{"formula": "reaction IrCp(CO)2(g) + 25/4 O2(g) → Ir(s) + 5 CO2(g) + 2 CO(g) + 5/2 H2O(g)", "xc": "ωB97M(2) with measured sublimation enthalpies", "remark": "the same calculation in ωB97M-V missed its lab check", "enthalpy of reaction at 298 K [eV]": -26.03}
{"formula": "reaction Co(iPr-dad)2(g) + SiCl4(g) → CoSi(s) + 4 CH3CHCH2(g) + 4 HCN(g) + 4 HCl(g)", "case": "iPr-dad: 1,4-diisopropyl-1,4-diazabutadiene", "xc": "ωB97M(2) with measured sublimation enthalpies and rev-vdW-DF2's formation energy of the solid", "remark": "the same calculation in ωB97M-V missed its lab check", "enthalpy of reaction at 298 K [eV]": 8.37}